PET-OMat-S (machine-learned potential) gives Rh4Fe in R-3m a lowest Γ-point phonon frequency excluding acoustic modes (imaginary reported as negative) of 72.13 cm⁻¹.
GGA-PBEsol predicts that K2MgCl2I2 in I4/mmm has a theoretical E_g^dir of 3.641 eV.
r²SCAN predicts that Pt2NiZn in Pmmm ((010)-layered antiferromagnetic order) has a total magnetic moment per atom of 0.0 μB/atom.
BEEF-vdW predicts that Ta4CdC3 in P63/mmc (remark: doubtful: it includes the strain energy of another functional's geometry) has an enthalpy of formation of -0.5 eV per atom.
MS-B86bl predicts that μ-Nb6Fe7 in R-3m has a density of states within about 0.4 eV of the Fermi energy of 1.014 states/eV per atom, a DOS spin polarization near E_F of -4.30 % and a maximum local spin moment of 1.998 μ_B.
GGA-PBEsol predicts that CaPdF5 in Immm has a density of states within about 0.2 eV of the Fermi energy of 0.241 states/eV per atom.
BLYP predicts that Lu5CuSe6S2 in R3m has a directionally averaged hole effective mass (harmonic mean) of 0.832 m_0.
r²SCAN gives RbIBr2 in R-3m a mean atomic volume of 55 Å^3/atom.